compound  space group  case  functional  remark  result
Ba3PbW2O6F8  P1  lattice fixed to that of Ba3CaW2O6F8  PBEsol  doubtful  mean electron mass 2.47 m_e
stannite copper manganese tin sulfide  I-42m  -1% axial strain in the [001] direction  PBEsol  -  volume 19.6 Å³/atom
MnIr2In4  R-3m  -  r2SCAN  not the ground state  bulk modulus 131 GPa
SnV2O6  C2/c  on the lattice of SnNb2O6  r2SCAN  -  onset of strong absorption (10 per μm) 1.637 eV; reflectance at 589 nm 26.39 %; refractive index at 589 nm 2.990; extinction coefficient at 589 nm 0.573; refractive index at 193 nm 1.974; extinction coefficient at 193 nm 1.608
strontium metaniobate  P-31m  under biaxial strain of -2.4% in the (0001) plane, other dimensions fixed  HSE06+BSE  -  binding energy of the lowest direct exciton 0.927 eV; energy of the lowest bright exciton 4.543 eV; refractive index at 589 nm with excitons 2.201
Ti5Co2  C2/c  at 5 GPa  PBEsol  doubtful: the average over energy may be far from the value at the Fermi level itself, and can even change the other way  density of states within about 0.4 eV of the Fermi level 1.085 states/eV per atom
RbLiH2Br2Cl2  C2  -2.4% axial strain in the [010] direction  r2SCAN  -  hole mass (harmonic mean over directions) 1.718 m_e
V2MoSe4Te2  P-6m2  -  r2SCAN+rVV10  -  density of states within about 0.2 eV of the Fermi level 0.253 states/eV per atom; spin polarisation near the Fermi level 28.98 %; largest spin moment on one atom 1.198 μB
WGa8  I4/mmm  -  r2SCAN+SOC  -  density of states within about 0.2 eV of the Fermi level 0.449 states/eV per atom
Y4Au3Zn  P4/mmm  -1% (001) biaxial strain  HSE06  -  volume 22.9 Å³/atom
Mo2Ti3Hf2N7  R3m  -  BEEF-vdW  -  calculated band gap 0.00 eV
Mg2ZrNi4Ge  P4/mmm  lattice fixed to that of Mg2ZrRh4Ge  r2SCAN  -  density of states within about 0.2 eV of the Fermi level 0.658 states/eV per atom